DFT results

orthorhombic FeNiPd₃Au in Pmmm, 1 + 1 superlattice
functional: PBEsol+DMFT
long-time d-shell moment in the paramagnet (maximum over sites): 2.949 μB
max. instantaneous d moment: 3.062 μB

orthorhombic Ca₆SnGeO₂ in Pmma, 2 + 2 superlattice
functional: hybrid DFT (HSE06)
formation energy from the elements: -1.65 eV per atom

tetragonal MgLa₂N₂ in I4/mmm
functional: PET-OMAD-S (machine-learned potential)
Hill shear modulus: 26.15 GPa
Hill-averaged Young's modulus: 70.89 GPa
elastic stiffness constant C11: 130.4 GPa
elastic stiffness constant C12: 83.66 GPa
elastic stiffness constant C13: 48.30 GPa
elastic stiffness constant C33: 121.8 GPa

orthorhombic FeNiCo₆Al₄ in Pmmm, 1 + 1 superlattice
functional: DFT-PBEsol
average DOS within approximately ±0.4 eV of the Fermi level: 0.689 states/eV per atom
spin polarization ratio near the Fermi energy: -31.28 %
largest on-site spin moment: 2.700 μB

hexagonal MnCrB₄ in P6/mmm, 2 + 2 superlattice
functional: DFT-PBEsol
cell volume per atom: 7.4 Å^3/atom

tetragonal GeSe₂ (germanium(IV) selenide) in P4₂/nmc
functional: r2SCAN+D3(BJ)
photon energy at which the absorption coefficient reaches 10 μm⁻¹: 2.774 eV
power reflection coefficient at 589 nm: 25.23 %
real part of the complex refractive index at 589 nm: 3.001
optical constant k at λ = 589 nm: 0.219
real part of the complex refractive index at 193 nm: 1.881
optical constant k at λ = 193 nm: 1.749
measured: GeSe2 (phase not stated): refractive index 3.32 (at 589 nm, greatest principal value)

orthorhombic ScWFe in Imma
functional: v2-sregTM
total magnetic moment per atom: 0.21 μ_B/atom

hexagonal CsRbAgCuTe₂ in P-6m2, 2 + 2 superlattice
functional: vdW-DF-cx
formation energy from the elements: -0.58 eV per atom

orthorhombic BeMgCdSSe₂ in Pmn2₁, 2 + 2 superlattice
functional: mBJ
remark: doubtful
hole eff. mass (directional harmonic avg.): 0.633 m_0

orthorhombic UCo₂Ni₂Sn in Imm2, 1 + 1 superlattice
functional: DFT (r2SCAN)
remark: doubtful: it includes the strain energy of another functional's geometry
formation energy from the elements: -0.05 eV per atom

orthorhombic TlAlPSb in Pmm2
functional: DFT (r2SCAN)
cell volume per atom: 28.3 Å^3/atom

cubic TiW in Pm-3m
functional: DFT-PBEsol
formation energy from the elements: 0.07 eV per atom

monoclinic TaNbCr₃Co in P2/m, 1 + 1 superlattice
functional: DFT (LDA)
average DOS within approximately ±0.4 eV of the Fermi level: 1.328 states/eV per atom
largest on-site spin moment: 0.009 μB

orthorhombic Sc₆Ru₄FeCo in Pmmm, 1 + 1 superlattice
functional: AM05
computed electronic band gap: 0.00 eV

trigonal YLu in P-3m1, 4 + 4 superlattice
functional: r2SCAN-L
average DOS within approximately ±0.4 eV of the Fermi level: 1.630 states/eV per atom

orthorhombic Pd₄Ag₂ZnHg in Pmma, 2 + 2 superlattice
functional: MACE-MPA-0 (machine-learned potential)
formation energy from the elements: -0.22 eV per atom